Relaxed structures from a DFT study of Na on Al's site in Al7BN8 (Cm)

They can include metastable forms and reference structures, such as a clean host or a free molecule. Learned potentials proposed many of the starting structures, and made any amorphous part.

A periodic cell (Al41B6N48Na, charge -2), relaxed in r2SCAN with forces of up to 0.29 eV/Å left:
96
Lattice="9.7657 0 0.0055 4.8829 -9.1373 0.0027 -0.0177 0 -10.5579" pbc="T T T"
Al 4.976 -6.108 -10.518
Al 9.902 -3.062 -10.528
Al 4.864 -3.037 -10.547
N 8.037 -3.027 -10.532
Al -0.013 -0.004 -10.549
Al 5.035 -0.038 -10.533
Al 2.481 -4.62 -9.653
Al 7.371 -4.534 -9.673
Al 2.537 -1.583 -9.722
Na 7.389 -7.688 -9.57
N 5.185 -7.648 -9.602
N 10.368 -7.605 -9.609
Al 12.316 -7.598 -9.637
N 10.374 -4.606 -9.621
N 5.476 -4.547 -9.628
N 5.592 -1.575 -9.648
Al 7.427 -1.553 -9.641
N 10.401 -1.507 -9.637
N 3.183 -1.842 -8.042
Al 4.938 -4.586 -7.856
Al 9.838 -4.577 -7.854
Al 4.971 -1.602 -7.909
Al 9.819 -7.669 -7.816
Al 4.899 -7.585 -7.841
N 3.019 -4.821 -7.788
N 7.928 -4.453 -7.795
N 7.986 -1.635 -7.791
Al 9.93 -1.517 -7.843
N 12.747 -7.522 -7.735
N 7.973 -7.732 -7.444
N 5.531 -6.086 -6.97
N 10.568 -6.113 -6.993
B 12.205 -6.142 -7
Al 2.52 -3.155 -7.029
N 5.759 -3.079 -7
B 7.359 -3.072 -6.985
N 10.439 -3.066 -6.984
N 5.527 -0.079 -6.991
Al 7.367 -0.04 -6.966
N 5.736 -9.075 -6.935
Al 7.375 -6.057 -6.926
B 7.245 -8.755 -6.689
N 12.742 -6.115 -5.372
N 7.873 -3.041 -5.399
N 7.832 -9.126 -5.296
Al 4.87 -6.092 -5.257
N 3.133 -3.07 -5.285
Al 9.766 -3.058 -5.278
Al 5.007 -3.048 -5.268
Al 4.865 -0.013 -5.279
Al 4.982 -9.134 -5.203
N 7.999 -6.052 -5.187
Al 9.873 -6.097 -5.245
N 8.001 -0.008 -5.232
N 10.368 -7.65 -4.357
Al 2.499 -4.556 -4.376
N 5.486 -4.586 -4.351
N 10.388 -4.55 -4.358
Al 2.473 -1.595 -4.377
N 10.363 -1.561 -4.352
N 5.487 -1.507 -4.352
Al 7.37 -1.501 -4.351
Al 12.25 -7.651 -4.346
N 5.492 -7.582 -4.325
Al 7.373 -7.539 -4.28
Al 7.363 -4.56 -4.349
Al 9.836 -7.621 -2.562
Al 4.956 -4.557 -2.567
N 7.926 -4.624 -2.564
Al 9.827 -4.585 -2.578
N 3.045 -4.475 -2.557
N 3.026 -1.698 -2.579
Al 4.935 -1.538 -2.564
Al 9.85 -1.526 -2.562
N 12.816 -7.743 -2.52
Al 4.964 -7.621 -2.542
N 7.936 -7.501 -2.498
N 7.935 -1.401 -2.525
N 5.739 -0.007 -1.755
N 5.707 -6.077 -1.722
N 10.431 -6.101 -1.73
Al 12.263 -6.099 -1.71
B 7.352 -6.035 -1.655
B 2.473 -3.09 -1.74
N 10.592 -3.064 -1.74
N 5.55 -3.044 -1.711
Al 7.394 -3.032 -1.689
N 0.674 -0.011 -1.716
Al 2.527 -0.034 -1.694
B 7.344 -0.018 -1.714
N 7.916 -5.905 -0.247
N 2.984 -3.139 -0.209
N 7.867 -0.024 -0.154
N 3.275 -0.239 -0.103
Al 9.746 -6.107 -0.001
N 12.871 -6.085 0.004

A periodic cell (Al41B6N48Na, charge +2), relaxed in r2SCAN with forces of up to 0.55 eV/Å left:
96
Lattice="9.7657 0 0.0055 4.8829 -9.1373 0.0027 -0.0177 0 -10.5579" pbc="T T T"
Al 10.02 -6.186 -10.469
N 8.013 -3.108 -10.546
Al 9.896 -3.073 -10.549
Al 2.514 -1.536 -9.751
N 10.65 -7.689 -9.694
Al 12.548 -7.638 -9.706
Al 2.514 -4.606 -9.656
N 5.528 -4.59 -9.654
Al 7.352 -1.562 -9.679
N 10.394 -1.52 -9.656
N 5.032 -7.683 -9.615
N 10.4 -4.586 -9.606
N 5.48 -1.597 -9.631
N 8.323 -6.136 -9.506
Al 7.354 -4.42 -9.472
Na 7.083 -8.26 -8.957
N 8.418 -6.694 -8.362
Al 10.205 -7.52 -7.955
Al 4.945 -4.556 -7.875
Al 4.935 -1.484 -7.868
Al 9.803 -1.535 -7.901
Al 4.827 -7.576 -7.816
N 3.057 -4.689 -7.812
Al 9.835 -4.486 -7.834
N 7.9 -1.563 -7.819
N 2.984 -1.384 -7.762
N 12.72 -7.448 -7.709
N 7.906 -4.195 -7.698
N 10.357 -9.08 -7.019
Al 12.219 -9.123 -6.961
N 5.565 -6.092 -7.024
B 12.232 -6.054 -6.96
N 10.618 -5.992 -6.986
Al 7.365 -5.814 -6.981
Al 2.485 -3.097 -6.979
N 5.671 -3.004 -7.014
N 10.422 -2.995 -6.979
B 7.326 -2.944 -6.969
N 0.846 -0.024 -7.002
B 2.285 -0.454 -6.755
N 12.74 -6.078 -5.39
N 7.844 -2.996 -5.382
N 2.936 -0.077 -5.432
Al 4.866 -6.084 -5.288
N 8 -6.099 -5.314
Al 9.879 -6.086 -5.266
N 3.109 -3.062 -5.26
Al 4.981 -3.036 -5.263
Al 9.741 -3.027 -5.268
Al 4.86 -0.006 -5.296
Al 0.064 -0.016 -5.231
N 7.973 -0.001 -5.249
Al 7.329 -7.611 -4.474
N 5.47 -7.595 -4.392
N 10.335 -7.638 -4.376
Al 12.227 -7.64 -4.372
N 5.491 -4.592 -4.381
Al 7.362 -4.567 -4.428
Al 2.459 -4.544 -4.376
N 10.337 -4.544 -4.355
N 5.456 -1.49 -4.368
N 10.364 -1.546 -4.351
Al 2.465 -1.621 -4.312
Al 7.335 -1.485 -4.346
Al 4.913 -7.674 -2.612
Al 9.824 -7.625 -2.589
N 7.874 -7.46 -2.614
N 7.877 -4.774 -2.571
Al 9.823 -4.606 -2.577
N 3.01 -4.457 -2.555
Al 4.913 -4.547 -2.611
Al 4.927 -1.546 -2.579
Al 9.821 -1.536 -2.577
N 12.782 -7.745 -2.547
N 3.016 -1.679 -2.526
N 7.907 -1.451 -2.541
B 7.199 -6.127 -2.24
N 5.748 -6.117 -1.804
N 5.7 -0.021 -1.777
N 10.372 -6.114 -1.697
Al 12.242 -6.103 -1.737
B 2.45 -3.073 -1.741
N 5.532 -3.07 -1.733
Al 7.36 -3.082 -1.711
N 10.57 -3.075 -1.745
B 7.319 -0.061 -1.733
N 0.66 -0.013 -1.75
Al 2.496 0.001 -1.679
N 7.872 -0.109 -0.222
N 2.994 -3.095 -0.147
Al 5.008 -6.122 -0.004
N 12.901 -6.042 -0.046
Al 4.888 -3.073 -0.017
N 3.229 -0.087 -0.048
Al 9.742 -0.062 -0.049
Al 5.049 -0.023 0.002

A periodic cell (Al41B6N48Na, charge +2, atomic moments summing to 1.4 μB), relaxed in r2SCAN with forces of up to 0.66 eV/Å left:
96
Lattice="9.7657 0 0.0055 4.8829 -9.1373 0.0027 -0.0177 0 -10.5579" pbc="T T T"
N 8.012 -3.117 -10.547
Al 9.896 -3.082 -10.54
Al 9.93 -6.159 -10.446
N 10.621 -7.662 -9.685
Al 12.526 -7.626 -9.694
N 5.524 -4.579 -9.656
Al 2.493 -1.562 -9.714
Al 7.356 -1.574 -9.671
N 10.385 -1.518 -9.654
N 5.066 -7.688 -9.621
N 8.16 -6.224 -9.583
Al 2.51 -4.614 -9.647
N 10.408 -4.587 -9.6
N 5.479 -1.592 -9.63
Al 7.359 -4.452 -9.484
Na 7.123 -8.245 -9.014
N 8.415 -6.683 -8.358
Al 10.17 -7.484 -7.94
Al 4.958 -4.554 -7.873
Al 4.938 -1.479 -7.863
Al 9.795 -1.543 -7.895
Al 4.849 -7.578 -7.82
N 3.073 -4.685 -7.808
Al 9.826 -4.518 -7.837
N 7.895 -1.559 -7.817
N 2.984 -1.383 -7.767
N 12.743 -7.448 -7.716
N 7.9 -4.193 -7.708
N 10.353 -9.064 -7.025
Al 12.22 -9.11 -6.968
N 5.58 -6.092 -7.022
N 10.658 -5.99 -6.966
Al 7.387 -5.825 -6.997
Al 2.483 -3.106 -6.976
N 5.674 -2.997 -7.012
N 10.419 -3.008 -6.983
B 7.326 -2.943 -6.975
N 0.848 -0.029 -7.003
B 12.242 -6.052 -6.948
B 2.286 -0.448 -6.761
N 12.757 -6.079 -5.38
N 7.846 -2.995 -5.383
N 2.94 -0.075 -5.436
Al 4.876 -6.084 -5.288
N 8.011 -6.099 -5.318
Al 9.891 -6.081 -5.262
N 3.11 -3.06 -5.257
Al 4.983 -3.035 -5.264
Al 9.743 -3.031 -5.271
Al 4.865 0.001 -5.298
N 12.856 -9.135 -5.249
Al 0.064 -0.014 -5.233
Al 7.335 -7.609 -4.48
N 5.477 -7.597 -4.388
N 10.34 -7.634 -4.37
Al 12.233 -7.636 -4.369
N 5.496 -4.589 -4.38
Al 7.367 -4.567 -4.434
Al 2.468 -4.546 -4.371
N 5.458 -1.487 -4.37
Al 7.338 -1.483 -4.351
N 10.365 -1.546 -4.352
N 10.346 -4.541 -4.348
Al 2.465 -1.617 -4.319
Al 4.909 -7.667 -2.609
Al 9.827 -7.615 -2.587
N 7.874 -7.461 -2.611
N 7.878 -4.774 -2.573
Al 9.824 -4.605 -2.574
Al 4.913 -4.548 -2.61
Al 4.933 -1.544 -2.584
Al 9.818 -1.538 -2.579
N 12.777 -7.742 -2.539
N 3.006 -4.454 -2.543
N 3.019 -1.676 -2.525
N 7.905 -1.447 -2.538
B 7.2 -6.123 -2.238
N 5.75 -6.114 -1.806
N 5.7 -0.016 -1.781
Al 7.365 -9.135 -1.713
N 10.36 -6.109 -1.675
Al 12.232 -6.102 -1.715
B 2.445 -3.075 -1.736
N 5.53 -3.067 -1.734
Al 7.359 -3.083 -1.711
N 10.57 -3.071 -1.74
B 7.318 -0.056 -1.736
N 0.652 -0.012 -1.745
N 7.856 -0.104 -0.21
N 2.997 -3.087 -0.145
N 3.255 -0.145 -0.083
Al 5.027 -6.12 0
N 12.92 -6.043 -0.037
Al 4.889 -3.072 -0.016
Al 9.727 -0.061 -0.045
Al 5.1 -0.015 0.002

A periodic cell (Al104B15N120Na, charge +2), relaxed in r2SCAN with forces of up to 0.12 eV/Å left:
240
Lattice="9.7746 -9.1373 5.2844 -9.7746 -9.1373 -5.2844 4.8652 -9.1373 -10.5552" pbc="T T T"
N -1.414 -15.854 -13.608
Al -4.808 -16.742 -13.158
Al 0.054 -22.846 -13.146
Al 0.064 -19.778 -13.134
Al 0.095 -13.605 -13.08
N -1.89 -19.677 -13.02
N 0.8 -21.308 -12.287
N 0.615 -18.232 -12.292
N -4.208 -15.226 -12.286
N 0.86 -15.156 -12.272
Al -2.416 -14.953 -12.215
B -2.587 -18.714 -12.053
N 2.965 -21.31 -10.674
N -1.943 -18.335 -10.707
N 2.974 -15.215 -10.674
N 3.068 -24.305 -10.568
Al -0.019 -18.278 -10.569
Al -4.902 -15.228 -10.559
N -1.751 -15.233 -10.553
N -1.916 -12.13 -10.623
Al 4.9 -24.341 -10.515
Al 0.1 -21.323 -10.535
Al 4.86 -21.316 -10.547
N 3.116 -18.276 -10.535
Al 0.13 -15.215 -10.528
N 3.142 -12.171 -10.522
Al -0.015 -12.146 -10.53
N 0.587 -16.779 -9.655
Al 2.48 -16.781 -9.655
Al -2.418 -16.722 -9.663
Al 2.478 -10.682 -9.652
N 5.228 -25.895 -9.649
Al 2.444 -22.851 -9.644
N 5.521 -22.829 -9.628
N 0.586 -19.768 -9.647
Al 2.473 -19.761 -9.645
N 5.496 -19.83 -9.629
N -4.286 -16.73 -9.648
N 5.483 -16.732 -9.636
N -4.271 -13.732 -9.647
Al -2.391 -13.716 -9.622
N 0.601 -13.666 -9.636
Al 2.488 -13.654 -9.644
N 5.486 -13.735 -9.633
N 0.608 -10.663 -9.622
N 5.492 -10.629 -9.637
Al 0.066 -19.812 -7.859
Al 4.944 -16.759 -7.86
Al 0.059 -16.744 -7.869
Al 9.822 -16.725 -7.857
Al -4.817 -13.692 -7.863
Al 0.067 -13.712 -7.857
Al 4.942 -13.703 -7.862
N -6.724 -10.833 -7.87
Al -4.811 -10.674 -7.862
Al 4.927 -10.705 -7.885
Al 0.07 -10.641 -7.855
N 3.031 -22.956 -7.818
Al 4.915 -22.839 -7.843
Al 4.945 -19.768 -7.848
N 7.918 -19.847 -7.782
Al 9.836 -19.764 -7.839
N 3.022 -19.662 -7.807
N 3.025 -16.875 -7.818
N -1.854 -16.645 -7.832
N 7.907 -16.604 -7.797
N -1.851 -13.833 -7.796
N 7.914 -13.841 -7.808
N 3.026 -13.573 -7.803
N 3.031 -10.777 -7.804
N -1.843 -10.526 -7.793
N 3.036 -7.476 -7.744
N 7.935 -22.468 -7.642
N 0.653 -21.321 -7
Al 2.494 -21.321 -6.993
N 5.692 -21.293 -7.001
N 10.451 -21.252 -6.951
N 0.813 -18.274 -7.027
B 2.443 -18.285 -7.024
N 5.534 -18.258 -6.985
Al 7.375 -18.229 -6.962
N 10.582 -18.244 -7.011
N -4.067 -15.229 -7.024
B -2.446 -15.216 -7.001
N 0.649 -15.232 -7.006
Al 2.489 -15.231 -7.013
N 5.698 -15.227 -7.015
B 7.332 -15.237 -7.005
N 10.401 -15.215 -6.997
Al 7.364 -12.256 -6.972
B -7.312 -12.206 -7.005
N -4.229 -12.183 -6.995
Al -2.39 -12.175 -6.982
N 0.819 -12.181 -7.016
B 2.446 -12.178 -7.014
N 5.531 -12.193 -6.991
B -2.414 -9.154 -7.012
N 5.737 -9.194 -6.981
N -4.036 -9.14 -7.033
N 0.665 -9.135 -6.997
Al 2.493 -9.136 -6.975
B 7.351 -21.211 -6.928
N 2.981 -18.288 -5.42
N 12.721 -18.29 -5.429
N -1.916 -15.23 -5.416
N 7.86 -15.23 -5.395
N -6.8 -12.198 -5.402
N 2.983 -12.173 -5.416
N -6.521 -9.257 -5.378
N -1.851 -9.18 -5.418
N 2.977 -6.097 -5.391
N 3.134 -21.334 -5.274
Al 0.116 -18.279 -5.272
Al 4.881 -18.272 -5.271
Al 14.619 -18.278 -5.272
Al -0.024 -15.232 -5.296
N 3.129 -15.233 -5.286
Al 5.011 -15.232 -5.265
Al 9.771 -15.234 -5.268
Al -4.903 -12.176 -5.28
N -1.746 -12.191 -5.262
Al 0.119 -12.182 -5.266
Al 4.877 -12.191 -5.274
Al -4.723 -9.171 -5.272
Al 0.027 -9.161 -5.284
Al 0.146 -6.087 -5.258
Al 5.009 -21.308 -5.248
N 8.026 -18.25 -5.241
Al 9.913 -18.248 -5.241
N 7.996 -12.198 -5.248
N 3.121 -9.149 -5.242
Al 4.978 -9.146 -5.22
Al 2.481 -16.745 -4.453
Al 2.479 -13.72 -4.462
N 0.613 -19.817 -4.369
Al 2.492 -19.847 -4.398
N 5.497 -19.761 -4.353
Al -2.4 -16.778 -4.374
Al 7.38 -16.772 -4.355
N 0.61 -16.726 -4.373
Al 12.348 -16.71 -4.357
N -4.279 -13.68 -4.367
Al -2.406 -13.673 -4.384
N 0.611 -13.737 -4.37
Al 7.379 -13.695 -4.356
Al -2.376 -10.705 -4.366
Al -7.27 -10.573 -4.404
Al 2.494 -10.642 -4.353
N -4.07 -7.673 -4.396
Al 2.487 -7.652 -4.357
Al -2.236 -7.635 -4.39
N 0.604 -7.646 -4.353
N 0.611 -4.537 -4.356
Al 2.496 -4.535 -4.367
Al 7.377 -19.728 -4.337
N 5.487 -16.767 -4.343
N 10.429 -16.711 -4.346
N 5.488 -13.691 -4.346
N 10.35 -13.721 -4.344
N -4.25 -10.707 -4.337
N 0.621 -10.653 -4.346
N 5.49 -10.696 -4.344
Al 7.363 -10.748 -4.308
Al -4.524 -7.547 -2.652
Al 0.052 -16.802 -2.601
Al 9.862 -16.76 -2.581
Al 4.974 -16.745 -2.565
N 3.007 -16.571 -2.559
N 3.009 -13.885 -2.572
Al 0.04 -13.666 -2.605
Al 4.967 -13.733 -2.574
Al 9.836 -13.699 -2.565
Al 0.08 -10.672 -2.572
Al 4.948 -10.659 -2.564
Al 0.09 -7.61 -2.564
Al 4.958 -7.628 -2.574
Al 0.108 -4.576 -2.567
N -1.841 -16.855 -2.531
N 7.935 -16.863 -2.516
N -1.854 -13.572 -2.539
N 7.908 -13.586 -2.506
N -1.84 -10.789 -2.512
N 7.92 -10.801 -2.499
N 3.042 -10.579 -2.512
N 3.04 -7.758 -2.517
N -1.824 -7.505 -2.515
N -1.806 -4.674 -2.49
N 3.042 -4.457 -2.524
B 2.327 -15.218 -2.266
N 0.881 -15.23 -1.777
Al 2.521 -18.392 -1.736
N 0.684 -18.276 -1.719
B 12.221 -15.27 -1.696
Al -2.411 -15.214 -1.73
N 5.511 -15.229 -1.655
Al 7.398 -15.234 -1.695
N 10.595 -15.229 -1.725
B -2.43 -12.167 -1.721
N 0.656 -12.197 -1.707
Al 2.485 -12.204 -1.688
N 5.692 -12.199 -1.725
B 7.342 -12.198 -1.704
Al -2.371 -9.145 -1.704
N 0.834 -9.146 -1.726
B 2.453 -9.13 -1.702
N 5.543 -9.144 -1.717
Al 7.382 -9.138 -1.702
N 0.672 -6.097 -1.71
Al 2.511 -6.101 -1.701
B -2.383 -6.019 -1.68
Al -2.351 -3.009 -1.689
N 0.836 -3.042 -1.738
N 7.872 -12.176 -0.116
N 2.989 -9.138 -0.124
Na 2.308 -16.487 -0.049
N 8.036 -15.214 0.032
N 3.153 -12.221 0.039
Al 5.042 -12.176 0.037
Al 9.776 -12.176 0.001
Al 0.132 -9.142 0.028
Al 4.889 -9.129 0.002
N 8.018 -9.13 0.021
Al 0.012 -6.092 0.005
N 3.14 -6.1 0.022
Al 5.012 -6.088 0.021
Al 0.155 -3.044 0.023
Al 5.177 -15.264 0.132
Al 2.515 -10.662 0.921
N 5.499 -10.625 0.929
Al 7.386 -10.617 0.919
Al 2.498 -7.579 0.916
N 5.498 -7.635 0.921
Al 2.501 -4.604 0.902
N 5.574 -13.682 0.982
Al 7.464 -13.713 0.952
N 3.487 -15.191 1.137
Al 2.481 -13.496 1.158
Al 9.857 -10.651 2.697
N 7.945 -10.524 2.75
B 7.337 -9.132 3.582

A periodic cell (Al104B15N120Na, charge +2), relaxed in r2SCAN with forces of up to 0.12 eV/Å left:
240
Lattice="9.7746 -9.1373 5.2844 -9.7746 -9.1373 -5.2844 4.8652 -9.1373 -10.5552" pbc="T T T"
Na -2.571 -17.462 -14.166
N -1.375 -15.789 -13.598
Al 0.071 -19.775 -13.139
Al -4.907 -16.7 -13.134
Al 0.091 -13.598 -13.096
N -1.89 -19.668 -13.023
N 0.8 -21.305 -12.293
N 0.608 -18.219 -12.3
N -4.209 -15.219 -12.288
N 0.866 -15.133 -12.266
Al -2.417 -14.914 -12.213
B -2.59 -18.742 -12.008
N 2.964 -21.311 -10.684
N -1.942 -18.341 -10.692
N 2.977 -15.211 -10.675
N 3.128 -24.317 -10.575
Al 4.86 -21.323 -10.555
Al -0.014 -18.276 -10.571
Al -4.906 -15.217 -10.558
N -1.754 -15.225 -10.559
N -1.915 -12.129 -10.629
Al 0.109 -21.325 -10.538
N 3.112 -18.271 -10.541
Al 0.129 -15.206 -10.53
N 3.137 -12.167 -10.53
Al -0.015 -12.14 -10.539
Al 2.468 -22.867 -9.659
N 0.588 -19.766 -9.652
Al 2.475 -19.762 -9.652
N 0.583 -16.774 -9.661
Al 2.479 -16.777 -9.657
N -4.287 -16.724 -9.655
Al -2.42 -16.713 -9.664
N -4.271 -13.725 -9.654
Al 2.478 -10.673 -9.662
N 5.517 -10.632 -9.65
N 5.254 -25.916 -9.606
N 5.515 -22.832 -9.636
N 5.49 -19.83 -9.638
N 5.483 -16.732 -9.643
Al -2.392 -13.707 -9.624
N 0.6 -13.659 -9.64
Al 2.486 -13.65 -9.649
N 5.489 -13.73 -9.639
N 0.608 -10.658 -9.628
Al 4.912 -22.832 -7.857
Al 0.067 -19.807 -7.864
Al 4.938 -19.765 -7.857
Al 9.836 -19.761 -7.85
Al 4.94 -16.756 -7.868
Al 0.058 -16.738 -7.873
Al 9.829 -16.721 -7.863
Al -4.82 -13.688 -7.873
Al 0.066 -13.706 -7.862
Al 4.942 -13.699 -7.868
Al -4.836 -10.662 -7.862
Al 4.933 -10.703 -7.898
Al 0.064 -10.637 -7.862
N 3.025 -22.958 -7.815
N 7.917 -19.838 -7.795
N 3.018 -19.66 -7.815
N 3.021 -16.871 -7.821
N -1.857 -16.637 -7.835
N 7.908 -16.598 -7.801
N -1.851 -13.829 -7.802
N 7.921 -13.837 -7.818
N 3.026 -13.566 -7.809
N -6.748 -10.784 -7.839
N 3.037 -10.768 -7.814
N -1.848 -10.52 -7.799
N 2.995 -7.468 -7.753
N 7.926 -22.449 -7.668
N 0.65 -21.317 -7.005
Al 2.49 -21.312 -6.992
N 5.677 -21.289 -7.01
B 7.35 -21.205 -6.952
N 10.447 -21.249 -6.961
N 0.808 -18.27 -7.034
B 2.441 -18.279 -7.024
N 5.53 -18.255 -6.994
Al 7.372 -18.226 -6.97
N 10.583 -18.244 -7.019
N -4.069 -15.226 -7.035
B -2.444 -15.218 -7.008
N 0.648 -15.226 -7.013
Al 2.487 -15.225 -7.016
N 5.696 -15.225 -7.024
B 7.334 -15.243 -7.01
N 10.413 -15.213 -6.999
Al 7.368 -12.26 -6.972
B -7.315 -12.188 -7.033
N -4.231 -12.177 -7.011
Al -2.392 -12.17 -6.992
N 0.821 -12.174 -7.022
B 2.443 -12.176 -7.017
N 5.535 -12.187 -6.997
B -2.417 -9.153 -7.013
N 5.747 -9.183 -6.984
N -4.044 -9.136 -7.038
N 0.656 -9.132 -7.003
Al 2.481 -9.137 -6.981
N 2.975 -18.284 -5.428
N 12.728 -18.287 -5.434
N -1.915 -15.23 -5.423
N 7.86 -15.229 -5.404
N -6.775 -12.243 -5.43
N 2.981 -12.171 -5.416
N -1.857 -9.176 -5.427
N 2.974 -6.09 -5.396
N 3.126 -21.321 -5.27
Al 5.001 -21.301 -5.255
Al 0.113 -18.277 -5.277
Al 4.876 -18.27 -5.28
Al 9.908 -18.247 -5.252
Al -0.022 -15.23 -5.301
N 3.127 -15.228 -5.29
Al 5.008 -15.231 -5.271
Al 9.769 -15.23 -5.277
Al -4.88 -12.192 -5.293
N -1.75 -12.187 -5.27
Al 0.117 -12.178 -5.271
Al 4.874 -12.19 -5.28
N 8.001 -12.199 -5.25
N -6.536 -9.252 -5.334
Al -4.732 -9.168 -5.28
Al 0.021 -9.158 -5.29
N 3.12 -9.142 -5.252
Al 0.14 -6.082 -5.266
N 8.022 -18.252 -5.249
Al 4.975 -9.142 -5.219
Al 2.477 -16.741 -4.455
Al 2.476 -13.722 -4.452
Al -7.247 -10.691 -4.485
N 0.606 -19.816 -4.376
Al 2.486 -19.832 -4.381
N 5.487 -19.757 -4.354
Al -2.4 -16.778 -4.381
N 5.487 -16.766 -4.354
Al 7.377 -16.772 -4.364
N 0.606 -16.725 -4.382
N 10.423 -16.708 -4.358
Al 12.335 -16.704 -4.382
N -4.27 -13.687 -4.373
Al -2.398 -13.674 -4.388
N 0.606 -13.732 -4.376
N 5.486 -13.688 -4.354
Al 7.374 -13.697 -4.362
N 10.366 -13.725 -4.353
Al -2.379 -10.701 -4.372
N 0.62 -10.648 -4.353
Al 2.491 -10.637 -4.359
N -4.077 -7.669 -4.404
Al -2.242 -7.625 -4.405
N 0.597 -7.641 -4.36
Al 2.482 -7.645 -4.365
N 0.608 -4.536 -4.364
Al 2.49 -4.529 -4.375
Al 7.367 -19.726 -4.343
Al 7.363 -10.757 -4.299
N -4.257 -10.711 -4.345
N 5.49 -10.694 -4.35
Al -4.479 -7.515 -2.652
Al 0.048 -16.793 -2.608
Al 9.859 -16.754 -2.591
Al 4.965 -16.744 -2.578
N 3.01 -16.57 -2.577
N 3.006 -13.892 -2.565
Al -4.802 -13.709 -2.597
Al 0.042 -13.671 -2.605
Al 4.957 -13.735 -2.581
Al 9.836 -13.692 -2.576
Al 0.075 -10.672 -2.579
Al 4.946 -10.658 -2.568
Al 0.086 -7.604 -2.57
Al 4.954 -7.625 -2.58
Al 0.103 -4.57 -2.578
N -1.846 -16.852 -2.544
N 7.934 -16.859 -2.527
N -1.854 -13.564 -2.541
N 7.907 -13.583 -2.514
N -1.845 -10.776 -2.522
N 7.922 -10.799 -2.501
N 3.038 -10.573 -2.517
N 3.038 -7.753 -2.529
N -1.839 -7.482 -2.515
N -1.811 -4.671 -2.503
N 3.04 -4.448 -2.54
B 2.329 -15.243 -2.226
N 0.875 -15.23 -1.796
N 0.664 -18.266 -1.727
Al 2.5 -18.264 -1.675
Al -2.393 -15.213 -1.725
N 5.51 -15.232 -1.673
Al 7.391 -15.233 -1.703
N 10.587 -15.219 -1.732
B 12.199 -15.242 -1.706
B -2.429 -12.177 -1.725
N 0.654 -12.194 -1.715
Al 2.483 -12.209 -1.698
N 5.687 -12.2 -1.735
B 7.341 -12.202 -1.708
Al -2.373 -9.139 -1.708
N 0.827 -9.143 -1.737
B 2.452 -9.137 -1.712
N 5.541 -9.141 -1.726
Al 7.38 -9.136 -1.708
N 0.67 -6.09 -1.719
Al 2.509 -6.095 -1.714
B -2.369 -6.019 -1.695
Al -2.355 -3.005 -1.699
N 0.835 -3.039 -1.745
N 7.865 -12.182 -0.124
N 2.986 -9.143 -0.136
Al -0.009 -18.263 -0.013
Al 0.144 -15.254 0.022
N 8.036 -15.211 0.019
N 3.147 -12.222 0.028
Al 5.034 -12.184 0.027
Al 9.771 -12.175 -0.004
Al 0.13 -9.141 0.019
Al 4.887 -9.134 -0.005
N 8.014 -9.13 0.013
Al 0.014 -6.09 -0.001
N 3.142 -6.111 0.008
Al 5.015 -6.093 0.011
Al 0.144 -3.045 0.01
Al 5.112 -15.287 0.1
Al 7.442 -13.721 0.938
Al 2.51 -10.668 0.91
N 5.498 -10.632 0.918
Al 7.385 -10.618 0.91
Al 2.5 -7.587 0.907
N 5.496 -7.638 0.912
Al 2.504 -4.627 0.896
N 5.549 -13.704 0.962
N 3.433 -15.228 1.088
Al 2.472 -13.519 1.123
Al 9.861 -10.641 2.692
N 7.942 -10.521 2.742
B 7.34 -9.132 3.566
